formula, space group, case, method, result, measured
rock-salt GaN, Fm-3m, "Cl substituting for N, 1 in 27", r²SCAN+D4, theoretical widest gap near the Fermi level 0.837 eV; theoretical gap between filled and empty levels 0.000 eV, "undoped GaN (2H, P63mc): band gap 3.39 eV (direct)"
BaCu6SeTe6, P2, "substitutional Sb impurity at the Te site (SbTe) (site 2 of 4), 1-in-12 replacement", r²SCAN, theoretical gap between filled and empty levels 0.000 eV, -